{"compound": "aluminium nitride", "system": "As on the Al site (AsAl), charge -3, spin 1/2, about C1 symmetry, nucleus: Al with 4 N at 1.81 to 1.90 Å, 3.22 Å from the atom with the most spin", "method": "PBEsol on HSE06 geometries", "remark": "this charge is never the stable one; the isotropic part lacks core polarization", "²⁷Al isotropic hyperfine coupling constant [MHz]": 34.6, "axial part b of the aluminum-27 hyperfine interaction (A∥ = A_iso + 2b) [MHz]": 1.80}
{"compound": "corundum (aluminum(III) oxide)", "system": "Zr on the Al site (ZrAl), charge 0, spin 1/2, about C1 symmetry, nucleus: Al with 6 O at 1.84 to 1.97 Å, 3.57 Å from the atom with the most spin", "method": "r2SCAN on HSE06 geometries", "remark": "the isotropic part lacks core polarization", "²⁷Al isotropic hyperfine coupling constant [MHz]": 4.43, "axial part b of the aluminum-27 hyperfine interaction (A∥ = A_iso + 2b) [MHz]": 0.56}